First-principles data

Compound & Space group & System & Theory & Remark & Result \\
\hline
ilmenite-type MgGeO3 & R-3 & -1.5% uniaxial strain along [1-100] & rigid-ion Morse (force field) & - & energy difference ΔE with respect to the unstrained lattice 2.165 meV per atom; axial stress under uniaxial loading (tensile positive) -4.717 GPa \\
tetragonal Hf2 Ir3 Mo1 Ti2 & I$\bar{4}$m2, no. 119 & ε$_{biax}$ = -0.5% in the (001) plane & DFT (PBEsol) & - & energy difference ΔE with respect to the unstrained lattice 1.022 meV per atom; ⟨σ$_{∥}$⟩ (tension positive) -1.922 GPa \\
cubic Nb3 Ru1 & Pm$\bar{3}$n, no. 223 & uniaxial strain ε = +0.5% along [111] & PET-OMAD-S (machine-learned potential) & - & energy difference ΔE with respect to the unstrained lattice 0.213 meV per atom; axial stress under uniaxial loading (tensile positive) 0.810 GPa \\
rhombohedral As4 Cd1 Ga4 Se1 & R3m, no. 160 & uniaxial strain ε = +2% along [11$\bar{2}$0] & r2SCAN meta-GGA & - & energy difference ΔE with respect to the unstrained lattice 2.774 meV per atom; axial stress under uniaxial loading (tensile positive) 1.942 GPa \\
Al3Mo2Cu & P4/mmm & -1% biaxial strain in the (001) plane & PET-OMAD-S (machine-learned potential) & - & energy difference ΔE with respect to the unstrained lattice 2.080 meV per atom; ⟨σ$_{∥}$⟩ (tension positive) -2.246 GPa \\
orthorhombic O15 Sr1 V10 & Cmce, no. 64 & +3% [010] uniaxial strain, lateral dimensions fixed & MACE-MPA-0 (machine-learned potential) & doubtful: it relaxed to a cell whose proportions differ from the given one's by over 8% & energy difference ΔE with respect to the unstrained lattice 7.149 meV per atom; axial stress under uniaxial loading (tensile positive) 6.579 GPa \\
orthorhombic hafnium pentatelluride (HfTe$_{5}$) & Cmcm, no. 63 & uniaxial strain ε = +3% along [001] & r2SCAN+D3(BJ) & - & energy difference ΔE with respect to the unstrained lattice 5.050 meV per atom; axial stress under uniaxial loading (tensile positive) 1.741 GPa \\
orthorhombic Ir5 Ni1 & Cmmm, no. 65 & ε$_{biax}$ = +2% in the (001) plane & PET-OMAD-S (machine-learned potential) & - & energy difference ΔE with respect to the unstrained lattice 18.68 meV per atom; ⟨σ$_{∥}$⟩ (tension positive) 10.75 GPa \\